Simulation summary

formula & space group & system & method & remark & result \\
\hline
Co$_9$PdB$_4$P$_2$ & C2/m & far configuration & DFT-r2SCAN & - & electronic density of states near the Fermi level (within about 0.4 eV) 0.574 states/eV per atom; degree of spin polarisation around E$_F$ -33.46 %; net spin magnetisation per cell 19.34 Bohr magnetons; maximum atom-resolved spin moment 1.127 Bohr magnetons; E$_{int}$ of the pair (< 0 for attraction) -0.237 eV \\
CuFeSb & - & (11$\bar{2}$0) thin film, about 8 Å thick, with silver in place of the outermost copper & DFT-r2SCAN & - & electronic density of states near the Fermi level (within about 0.2 eV) 0.456 states/eV per atom; degree of spin polarisation around E$_F$ -15.15 %; maximum atom-resolved spin moment 3.041 Bohr magnetons \\
(001)-oriented tin sesquiselenide surface & Pnma & 7.1 Å thick film & r2SCAN+rVV10 & doubtful: it includes the strain energy of another functional's geometry & surface formation energy 0.2 J/m² \\
TiNbCo16 & C2/m & - & MACE-MPA-0 (machine-learned potential) & - & speed of sound (shear waves, polycrystal) 3.208 km/s; Debye temperature from elastic constants 472.4 K \\
Ge$_2$As$_2$Te$_5$ & P$\bar{3}$m1 & tin at the germanium position (SnGe), 25% Sn doping & HISS & - & theoretical maximum gap around the Fermi energy 0.338 eV; theoretical energy separation between the highest filled and lowest empty states 0.338 eV \\
La$_2$Rh$_2$Au & P4/mbm & neutral lanthanum self-interstitial (La$_\text{i}$), 30-site supercell & r2SCAN+SOC & - & electronic density of states near the Fermi level (within about 0.4 eV) 0.570 states/eV per atom \\
MgHfPt2Bi2 & I-42d & - & DFT-PBEsol & - & bulk modulus B$_0$ 108 GPa \\
(10$\bar{1}$1)-oriented Co$_2$Sb$_3$ surface & R$\bar{3}$c & 10.5 Å thick film & DFT-HSE06 & - & WF 4.7 eV \\
BaAgI3 & C2/m & (001) surface, 10.2 Å film & DFT-HSE06 & - & surface formation energy 0.1 J/m² \\
HfZrCSi & - & (110) film, about 12 Å thick (on the ordered crystal's own axes), with Ge for the outermost Si & DFT-PBEsol & - & average nearest-neighbor distance ⟨d$_{NN}$⟩ 2.403 angstrom; vertical distance between the top and bottom atoms 11.17 angstrom; nearest-neighbor distance between a substituted site and the rest of the film 2.569 angstrom \\
(110)-oriented NaAlSe$_2$ surface & I$\bar{4}$2d & 11.7 Å thick film & DFT-r2SCAN & - & ionization potential (IP) 5.8 eV \\
ordered Cd$_{0.5}$Zn$_{0.5}$Se$_{0.25}$Te$_{0.75}$ & P$\bar{4}$m2 & bismuth at the tellurium position (BiTe) (next to 4 Cd), sublattice concentration 1/12 & SCAN+rVV10 & doubtful & net spin magnetisation per cell 0.339 Bohr magnetons; maximum atom-resolved spin moment 0.069 Bohr magnetons \\